crystal  space group  case  theory  remark  volume [Å³/atom]
Rb$_{2}$PbZnF$_{6}$  Fm$\bar{3}$m, no. 225  under 7.5 GPa  PET-MAD-S 1.6+D3(BJ) (machine-learned potential)  -  15.6
VInO$_{2}$  R$\bar{3}$m, no. 166  -  DFT (LDA)  doubtful  12.0
infinite-layer LaNiO$_{2}$  -  biaxially strained by -1% in the (100) plane  SevenNet-0 (machine-learned potential)  -  13.2
FeAuNi  I4mm, no. 107  -  DFT-r2SCAN  -  13.5